Relaxed structures from a DFT study of a free-standing (001) film of 6 cation layers cut from tetragonal (P42/nmc) Hf0.5Zr0.5O2; indexed on a 3.6 × 3.6 × 5.2 Å cell, Hf and Zr in alternate planes, with 4 H2O taken up on each face per 26 Å² cell

They can include metastable forms, forms that only their symmetry keeps from distorting, and reference structures, such as a clean host or a free molecule. Many lattices were held, and may come from another functional. Learned potentials proposed many of the starting structures, and made any amorphous part.

A film (16 H, 6 Hf, 32 O and 6 Zr atoms), relaxed in r2SCAN+rVV10:
60
Lattice="5.0628 0 0 0 5.0632 0 0 0 34.9" pbc="T T F"
H 0.327 0.185 7.003
H 2.79 4.913 7.181
O 1.225 0.414 7.307
O 3.736 4.857 7.45
H 1.081 0.773 8.206
H 3.781 4.3 8.256
H 3.551 1.133 8.572
H 1.274 3.714 8.72
H 2.636 2.315 9.317
O 3.357 1.588 9.433
O 1.573 3.359 9.569
H 0.134 0.154 9.988
O 0.838 0.872 10
O 4.084 4.09 10.023
Hf 5.054 2.592 10.962
Zr 2.555 5.002 11
O 3.81 1.275 11.982
O 1.234 3.799 12.054
O 1.281 1.272 12.523
O 3.773 3.802 12.533
Hf 0.01 0.012 13.544
Zr 2.521 2.522 13.589
O 3.804 1.248 14.596
O 1.253 3.818 14.616
O 1.26 1.283 15.116
O 3.796 3.781 15.121
Hf 5.061 2.538 16.159
Zr 2.529 5.058 16.156
O 3.796 1.284 17.19
O 1.258 3.785 17.202
O 1.255 1.254 17.712
O 3.799 3.815 17.705
Zr 2.534 2.529 18.742
Hf 5.059 5.062 18.753
O 3.791 1.249 19.78
O 1.264 3.808 19.793
O 1.248 1.28 20.307
O 3.811 3.781 20.289
Zr 2.524 5.058 21.312
Hf 0.016 2.549 21.365
O 3.818 1.228 22.372
O 1.255 3.843 22.384
O 3.806 3.773 22.848
O 1.268 1.289 22.919
Hf 5.007 0.025 23.896
Zr 2.6 2.522 23.949
O 4.106 1.566 24.881
H 0.153 2.683 24.918
O 0.862 3.399 24.907
O 3.39 4.153 25.331
O 1.568 0.813 25.458
H 2.316 0.107 25.575
H 3.757 3.866 26.181
H 1.119 1.008 26.322
H 4.303 1.263 26.649
H 0.75 3.625 26.705
O 4.86 1.215 27.456
O 0.361 3.763 27.592
H 4.9 0.271 27.732
H 0.15 2.86 27.897

A film (16 H, 6 Hf, 32 O and 6 Zr atoms), relaxed in r2SCAN+rVV10:
60
Lattice="5.0628 0 0 0 5.0632 0 0 0 34.9" pbc="T T F"
H 4.877 4.736 6.998
H 0.132 2.266 7.177
O 4.657 3.835 7.299
O 0.171 1.323 7.459
H 4.289 3.975 8.195
H 0.739 1.277 8.258
H 3.934 1.531 8.59
H 1.302 3.743 8.72
H 2.736 2.436 9.334
O 3.483 1.731 9.454
O 1.664 3.455 9.571
O 0.949 0.978 10.022
O 4.193 4.208 9.993
H 4.902 4.923 9.982
Zr 2.457 0.024 10.954
Hf 0.049 2.52 11.007
O 3.792 1.252 11.987
O 1.251 3.835 12.054
O 1.242 1.316 12.527
O 3.803 3.763 12.516
Hf 5.043 5.058 13.537
Zr 2.536 2.548 13.589
O 3.811 1.265 14.597
O 1.249 3.826 14.613
O 1.269 1.294 15.119
O 3.798 3.8 15.107
Hf 0.006 2.549 16.148
Zr 2.53 0.019 16.158
O 3.809 1.294 17.19
O 1.268 3.793 17.196
O 1.27 1.262 17.709
O 3.81 3.825 17.697
Hf 0.009 0.005 18.743
Zr 2.541 2.547 18.743
O 3.814 1.263 19.787
O 1.28 3.832 19.779
O 1.27 1.3 20.303
O 3.822 3.79 20.284
Zr 2.546 0.018 21.31
Hf 5.057 2.526 21.359
O 3.784 1.269 22.38
O 1.297 3.8 22.367
O 3.836 3.803 22.846
O 1.255 1.265 22.916
Zr 2.513 2.601 23.899
Hf 0.014 5.011 23.94
O 4.228 1.667 24.904
H 4.933 2.385 24.915
O 0.982 3.511 24.876
O 3.493 4.242 25.33
O 1.709 0.949 25.463
H 2.43 0.222 25.581
H 3.791 3.885 26.179
H 1.513 1.405 26.323
H 1.282 3.297 26.642
H 3.983 1.765 26.701
O 1.326 2.737 27.446
O 3.837 2.125 27.599
H 2.271 2.684 27.719
H 4.735 2.355 27.902
